{"formula": "Ta(HCl)NCl2 adsorbed on (10-11)-oriented ε-TaN terminated by nitrogen atoms", "xc": "rev-vdW-DF2", "remark": "this method missed its lab check; some starts fell apart, so it may be short-lived", "energy of formation from Ta(s), HCl(g), NH3(g) and H2(g) [eV]": -5.61}
{"formula": "amorphous SiO2 with 4.1 OH per nm², carrying the product of O-H* + Ru(PhEt)(Et-chd) → O-Ru(PhEt)(Et-chd·H)*", "case": "reaction Ru(PhEt)(Et-chd·H)* + H2 → Ru(Et-chd·H)(H2)* + PhEt, 1.45 nm² cell, gas at 10 Pa", "xc": "transition-state theory on r2SCAN+rVV10", "remark": "not checked against measurements; a lower path may exist; from a constrained structure, not a true saddle; one patch of a glass that a learned potential made; the precursor's own reaction is doubtful; the slab has a lower form; with estimated vibrations", "lg(A/s⁻¹) for the forward reaction of the adsorbed reactant, T = 250 °C": 11.6, "log10 of the rate constant from the adsorbed state in s⁻¹ at 250 °C": -7.8}
{"formula": "the gas-phase ion-pair formation e⁻ + SiHFI → SiFI⁺ + H⁻ + e⁻", "xc": "B2GP-PLYP-D3(BJ)//ωB97X-D3(BJ)", "remark": "not checked against measurements", "thermochemical threshold E_th(0 K) [eV]": 10.76}
{"formula": "amorphous SiBCN with 8 at.% H (Si28B24N54C8H10 model)", "case": "reaction Si-C + H2O → Si-OH + H-C of one molecule with one Si-C bond, one typical bond, r = 1.9 Å, θ(Si–C–X) = 95°/115°/130°, nearest neighbors of attacked Si: 2 N and 2 C, of leaving C: 2 B and 2 Si", "xc": "rev-vdW-DF2 on r2SCAN+rVV10 geometries", "remark": "the same calculation in r2SCAN+rVV10 missed its lab check on reaction energies; the glass is a bond-switching model; other bonds change too; this glass's gap and easiest reactions may be those of defects; the attacked bond doesn't fully break", "energy of the product minus that of the free molecule plus the empty glass [eV]": 1.58}
{"formula": "α-Al2O3", "case": "C–C complex (C_{Al}–C_{Al}), charge -2, atom: C with 1 C at 1.31 Å and 2 O at 1.32 to 1.42 Å, part of the defect", "xc": "DFT (r2SCAN)", "remark": "leaves out electrons in basins with no nucleus", "QTAIM atomic charge of C in the ground state [e]": 1.33}
{"formula": "surface decomposition of SiH2F* to SiHF* + H* on the Si termination of NbSi2(10-12)", "xc": "RPBE//rev-vdW-DF2", "remark": "not checked against measurements; the surface itself rearranges", "ΔE_rxn (species adsorbed separately) [eV]": -0.31}
{"formula": "TiO2:Si (rutile, 1 Si_Ti in 8 f.u.)", "case": "(001) film biaxially strained by 0%, C2/m structure, indexed on the parent rutile cell with a ≤ b, single domain, clamped at constant strain, 0 K", "xc": "r2SCAN+rVV10 with PBEsol's Born charges and ε∞", "remark": "this method missed its lab check; undoped rutile TiO2 comes out much too soft", "cross-plane relative permittivity ε_r from the D–E chord between ±1 MV/cm": 115, "out-of-plane induced polarization at 1 MV/cm [μC/cm²]": 10.08, "out-of-plane energy storage density at 1 MV/cm [J/cm³]": 4.95}
{"formula": "silicon oxidation by aqueous H2O2 in the cluster approximation (Si-Si bond of SiF3-Si(SiH3)3)", "case": "with 3 extra water molecules treated explicitly, 1 mol L⁻¹ etchant, oxidation via a multistep mechanism", "xc": "PBE0-D3(BJ)/SMD//B3LYP-D4", "remark": "this method missed its lab check", "Gibbs free energy barrier at 25 °C (largest rise from the reactants or any preceding minimum) [kJ/mol]": 42.2, "base-10 logarithm of the per-bond Eyring rate in s⁻¹ at 25 °C and an etchant concentration of 1 mol L⁻¹": 5.4}
{"formula": "4H-SiC", "case": "I atom occupying a C lattice site, polytype 4H, site C_h, q = +3, N_def = 1E20 cm^-3, carrier scattering excluded", "xc": "r2SCAN + T-matrix and Boltzmann transport", "remark": "this method missed its lab check on dopants that give free carriers; the defect's scattering is probably a little low", "avg. phonon-defect relaxation rate 1/τ_def (f = 2 THz) [ns⁻¹]": 2.2, "avg. phonon-defect relaxation rate 1/τ_def (f = 3 THz) [ns⁻¹]": 30, "avg. phonon-defect relaxation rate 1/τ_def (f = 4 THz) [ns⁻¹]": 740, "avg. phonon-defect relaxation rate 1/τ_def (f = 6 THz) [ns⁻¹]": 79, "avg. phonon-defect relaxation rate 1/τ_def (f = 8 THz) [ns⁻¹]": 120, "avg. phonon-defect relaxation rate 1/τ_def (f = 12 THz) [ns⁻¹]": 140}
{"formula": "*NH3 + *O → *NH2 + *OH on Co(0001)", "xc": "harmonic transition-state theory on optB88-vdW//rev-vdW-DF2", "remark": "the same calculation in rev-vdW-DF2 missed its lab check on barriers", "lg(k_rev/s⁻¹) at 300 °C, site-normalised, unit coverages": 7.8}
{"formula": "gas-phase reaction ZrCl3(NHiPr) → ZrCl3(NH2) + propene", "xc": "ωB97M(2)//PBE0-D3(BJ)", "remark": "not checked against measurements", "one-step enthalpy of the transition state relative to the reactants at 298 K [kJ/mol]": 284.3}
{"formula": "reduced-density amorphous InGaZnO4 (ρ = 5.24 g cm⁻³)", "case": "Zn atom (neighbours O at 1.86, 1.94, 2.14 and 2.17 Å; H at 1.76 Å; nearest metal Zn at 2.87 Å; 1.76 Å from the defect) at interstitial H (charge 0; as H on metal; nearest metals Zn at 1.8 Å, Ga at 3.1 Å, Zn at 3.2 Å, In at 3.2 Å and In at 3.3 Å)", "xc": "HSE06 on r2SCAN geometries", "remark": "a learned potential made the glass; this form is never the stable one in HSE06", "s-like net spin within the atom's PAW radius [electrons]": -0.017, "p contribution to the atom's net spin in its projector augmented-wave (PAW) sphere [electrons]": 0.015, "d-orbital spin population in the atom's PAW sphere [electrons]": 0.071}
{"formula": "diamond cubic Si", "case": "Cu at a substitutional site, charge 0, spin 1/2, about Cs symmetry, nucleus: Si with 4 Si at 2.36 to 2.37 Å, 4.46 Å from the atom with the most spin, mean of 2 alike", "xc": "hybrid DFT (HSE06)", "remark": "not the lowest state that a search found; not HSE06's ground state; may be spin-contaminated; sensitive to the k-mesh", "integrated spin magnetization in the atom's Voronoi volume [electrons]": 0.030, "spin-up minus spin-down s occupation in the atom's PAW sphere [electrons]": 0.002, "l = 1 component of the spin population in the atom's PAW sphere [electrons]": 0.011, "d-orbital spin population in the atom's PAW sphere [electrons]": 0.002}
{"formula": "two-atom system of uncharged Xe and Bi in free space", "case": "CM-frame energies, classical scattering off the repulsive wall of the lowest electronic state found", "xc": "scalar-relativistic CCSD(T)", "remark": "not checked against measurements", "diffusion cross section at 100 eV [Å²]": 6.67, "diffusion cross section at 300 eV [Å²]": 4.22}
{"formula": "intermediate minimum on the potential energy surface for the gas-phase ligand exchange BCl3 + AlH(CH3)2 → BHCl2 + Al(CH3)2Cl", "case": "S = 0, new bonds formed and old bonds not yet broken", "xc": "ωB97M-V//ωB97X-D3(BJ)", "remark": "not checked against measurements", "ΔH(298 K) relative to separated reactants [kJ/mol]": -113.2}
{"formula": "pristine W(110)", "case": "Si atom (bonded to O and 3 C) of intact adsorbed SiMe3(OMe), adsorbate coverage of 0.88 per nm²", "xc": "r2SCAN+rVV10", "d_Si-O [Å]": 1.72, "d_min(Si–C) [Å]": 1.85, "distance from Si to its farthest bonded C neighbor [Å]": 1.87, "z coordinate relative to the highest non-hydrogen atom of the slab without adsorbate [Å]": 3.6}
{"formula": "the gas-phase dissociative electron attachment e⁻ + SeOCl → SeCl⁻ + O", "xc": "ωB97M-V//ωB97X-D3(BJ)", "remark": "not checked against measurements", "thermochemical threshold E_th(0 K) [eV]": 1.45}
{"formula": "fragmentation of surface-bound SiI2N(CH3)2 into surface-bound N(CH3)2 and SiI2 on the silicon-terminated (10-11) face of MoSi2 in its hexagonal form", "xc": "harmonic transition-state theory on optB88-vdW//rev-vdW-DF2", "remark": "the same calculation in rev-vdW-DF2 missed its lab check on barriers; the barrier may be too low, as DFT didn't follow the whole path", "log10(k_f/s⁻¹) at 200 °C": 9.9, "log10(k_f/s⁻¹) at 300 °C": 10.4, "log10(k_f/s⁻¹) at 400 °C": 10.9}
{"formula": "tetragonal (P42/nmc) ZrO2 with La on 6.25% of the cation sites and compensating vacancies on 1.56% of the O sites", "case": "clamped to the polar phase's (111) plane at +2% biaxial strain, in its own lowest orientation, one quasi-random Zr30La2O63 cell", "xc": "r2SCAN+rVV10", "remark": "the tetragonal cell is distorted, and is tetragonal only on average", "mean Bader net atomic charge on lanthanum [e]": 2.15, "mean Bader net atomic charge on zirconium [e]": 2.69, "mean Bader net atomic charge on oxygen [e]": -1.35}
{"formula": "amorphous multicomponent oxide with In, Ga and Zn cations in a mole ratio of 1:3:2", "case": "In atom (neighbours O at 2.10, 2.12, 2.15, 2.17, 2.25 and 2.32 Å; nearest metal Ga at 2.91 Å; 5.04 Å from the defect) at an O vacancy (charge +1; the missing O was bonded to 1 In, 1 Ga and 1 Zn; nearest metals Zn at 1.7 Å, Ga at 1.9 Å, In at 2.6 Å, Ga at 3.0 Å and Ga at 3.0 Å)", "xc": "DFT (r2SCAN)", "remark": "a learned potential made the glass; this form is never the stable one in HSE06", "s-like net spin within the atom's PAW radius [electrons]": 0.002, "p contribution to the atom's net spin in its projector augmented-wave (PAW) sphere [electrons]": 0.002, "d-orbital spin population in the atom's PAW sphere [electrons]": 0.001}
{"formula": "Ag segregant at the Al-terminated Mo(110)/α-Al2O3(0001) coincidence interface", "case": "solute coverage 1 atom per 0.77 nm², 11:4 coincidence cell, 7.1° rotation, Al2O3 strained 2.4% and -3.9%", "xc": "DFT (r2SCAN)", "remark": "this method missed its lab check; an idealized interface, with no sites tried inside the Al2O3; the cell's two interfaces act on each other across the thin layer", "free-surface minus interface segregation energy per solute atom (Rice-Wang, negative = embrittling), with the solute on the Mo fracture surface [eV]": -1.38, "change in ideal work of separation per area, solute remaining on the Mo surface [J/m^2]": -0.29}
{"formula": "gas-phase conversion of TiF4 to Ti(CH3O)F3 via protonolysis by CH3OH with release of HF", "xc": "ωB97X-D3(BJ)", "ΔS‡(298 K, 1 bar) relative to separated reactants on the singlet surface [J/(mol K)]": -142.8, "zero-point energy correction to the activation enthalpy from separated reactants (singlet pathway) [kJ/mol]": -4.6}
{"formula": "clean (110) surface of NiAl", "case": "F atom (in C4F4; bonded to C; F-C 1.31 Å; one of 2 alike) of reacted hexafluorobutadiene (split into 2 × F (on Al) and C4F4 (on Al and Ni)), adsorbate coverage of 1.08 per nm²", "xc": "PBEsol ΔSCF on r2SCAN+rVV10 geometries", "remark": "its lab check passed, but had no case like this; other products may be lower", "F 1s binding energy (referenced to the Fermi level, calibrated to one measured line) [eV]": 687.46}
{"formula": "amorphous In-Ga-Zn oxide (In:Ga:Zn = 4:1:1)", "case": "O atom (bonded to 2 In, 1 Ga and 1 Zn; to 2 In and 1 Ga without the defect; 2.80 Å from the defect) at interstitial H (charge -1; as H on metal; nearest metals Zn at 1.8 Å, In at 1.8 Å, In at 2.8 Å, Ga at 2.9 Å and In at 3.0 Å)", "xc": "DFT (r2SCAN)", "remark": "not checked against measurements; a learned potential made the glass; usually not the lowest form at this charge; without the cell's charged background, about 0.2 eV higher per unit of positive charge; with the core hole its sign may differ", "initial-state O 1s core-level binding energy shift relative to the O average in the defect-free film [eV]": 0.55, "defect-induced initial-state shift in the O 1s binding energy of the same atom [eV]": 0.43}